Computed values

We ran r2SCAN-L on MgHfTi2C [P4/mmm] and found that its DOS within ~0.4 eV of EF is 0.610 states/eV per atom.
When a Co substitutional on Si (Co_Si) in α-iron disilicide (1/16 substitution) is calculated with PBEsol+SOC, the DOS within ~0.4 eV of EF is 0.466 states/eV per atom, the cell spin magnetic moment is 0.740 μB, the maximum local spin moment is 0.543 μB and the largest single-atom μ_orb (magnitude) is 0.047 μB.
When Te substituting for P (4-fold site) in Sr2Pd4P3 [I-4m2] (1 in 15) is calculated with HSE06, the DOS within ~0.4 eV of EF is 0.269 states/eV per atom.
We ran GGA-PBEsol on Pd substituting for Mo in Mo2Ga2C [P63/mmc] (1 in 16) and found that its DOS within ~0.4 eV of EF is 0.381 states/eV per atom.